DFT-LDA predicts that SrRuSi in P4/nmm has a net magnetic moment μ of 0.00 μ_B/atom.

r²SCAN gives BaYS2 in R-3m a net magnetic moment μ of 0.00 μ_B/atom.